First-principles data

formula	symmetry	system	theory	result	expt.
Ra2BiO3I	R-3, no. 148	-	r²SCAN+rVV10	volumetric mass density 6.87 g cm⁻³; energy relative to competing phases 30 meV per atom; energy of cohesion 4.43 eV atom⁻¹	-
AlTiTaO6	P42nm, no. 102	-	r²SCAN+U	volumetric mass density 6.29 g cm⁻³; energy relative to competing phases 21 meV per atom	-
MnPdP	P-62m, no. 189	-	r²SCAN	volumetric mass density 7.33 g cm⁻³; energy of cohesion 4.11 eV atom⁻¹; DOS(EF) 0.33 per eV per atom	-
Cs5S2Cl	P21/c, no. 14	-	r²SCAN+rVV10	volumetric mass density 4.01 g cm⁻³; energy relative to competing phases 29 meV per atom; energy of cohesion 2.93 eV atom⁻¹	-
UO3	Pm-3n	-	r²SCAN+U	volumetric mass density 11.86 g cm⁻³; energy relative to competing phases 495 meV per atom; DOS(EF) 0.28 per eV per atom	UO3 (phase not stated): density 7.3 g/cm³
Fr2CsYBr6	Fm-3m, no. 225	-	r²SCAN+rVV10	volumetric mass density 4.21 g cm⁻³; energy relative to competing phases 75 meV per atom	-
AgBrCl2	P42/m, no. 84	no spin	PBE	volumetric mass density 2.13 g cm⁻³; energy of cohesion 1.96 eV atom⁻¹	-
BaPbLaI7	C2/m, no. 12	-	r²SCAN	volumetric mass density 3.32 g cm⁻³; energy relative to competing phases 78 meV per atom; energy of cohesion 3.25 eV atom⁻¹	-
ScPt5Ge	P4/mmm	-	r²SCAN	volumetric mass density 16.09 g cm⁻³; energy relative to competing phases -52 meV per atom; energy of cohesion 6.06 eV atom⁻¹; DOS(EF) 0.30 per eV per atom	-
TiVH4	P4/mmm, no. 123	-	r²SCAN	volumetric mass density 4.15 g cm⁻³; energy relative to competing phases 2 meV per atom; energy of cohesion 3.53 eV atom⁻¹; DOS(EF) 0.26 per eV per atom	-
Tl3SbS3	R3m, no. 160	-	r²SCAN+rVV10	volumetric mass density 7.06 g cm⁻³; energy relative to competing phases 55 meV per atom; energy of cohesion 3.10 eV atom⁻¹	-
K2CoI4	P21/m	-	r²SCAN	volumetric mass density 3.68 g cm⁻³; energy relative to competing phases -24 meV per atom; energy of cohesion 2.75 eV atom⁻¹	-
Ho3Mg3PtIn2	P-62m, no. 189	-	r²SCAN	volumetric mass density 7.75 g cm⁻³; energy relative to competing phases 19 meV per atom; DOS(EF) 0.65 per eV per atom	-
Cs2SnAs2	Ibam, no. 72	-	r²SCAN+rVV10	volumetric mass density 4.52 g cm⁻³; energy of cohesion 2.83 eV atom⁻¹	-
YIr4B4	P42/n, no. 86	-	PBE	volumetric mass density 12.90 g cm⁻³; energy relative to competing phases -45 meV per atom; energy of cohesion 7.06 eV atom⁻¹; DOS(EF) 0.27 per eV per atom	-
Rb2HgF4	I4/mmm	-	r²SCAN	volumetric mass density 5.14 g cm⁻³; energy relative to competing phases -11 meV per atom	-
tantalum pentaiodide (TaI5)	P-1, no. 2	-	r²SCAN+rVV10	volumetric mass density 5.80 g cm⁻³; energy relative to competing phases -89 meV per atom; energy of cohesion 3.13 eV atom⁻¹	TaI5 (orthorhombic, Pnma): density 5.8 g/cm³
Ra2LaBiO6	I4/m	-	r²SCAN	volumetric mass density 8.45 g cm⁻³; energy relative to competing phases -100 meV per atom; energy of cohesion 5.17 eV atom⁻¹	-
lead fluorosilicate (PbSiF6)	R-3m, no. 166	-	r²SCAN	volumetric mass density 6.01 g cm⁻³; energy relative to competing phases -54 meV per atom; energy of cohesion 4.75 eV atom⁻¹	-
Th3PaO8	Cmmm, no. 65	-	r²SCAN	volumetric mass density 10.09 g cm⁻³; energy of cohesion 8.00 eV atom⁻¹	-
HfNiP	Pnma, no. 62	-	PBE	volumetric mass density 10.63 g cm⁻³; energy relative to competing phases -18 meV per atom; energy of cohesion 5.94 eV atom⁻¹; DOS(EF) 0.49 per eV per atom	-
Sr2FeSbO6	P21/m, no. 11	-	r²SCAN+U	volumetric mass density 5.94 g cm⁻³; energy relative to competing phases 23 meV per atom	-
K2LaBr5	Pnma	-	r²SCAN+rVV10	volumetric mass density 4.02 g cm⁻³; energy relative to competing phases -37 meV per atom; energy of cohesion 3.86 eV atom⁻¹	K2LaBr5 (Pnma): density 3.9 g/cm³ (single crystal, Ce-doped)
Mn2GeO5	Pmmn, no. 59	-	r²SCAN+U+rVV10	volumetric mass density 4.58 g cm⁻³; energy relative to competing phases 158 meV per atom	-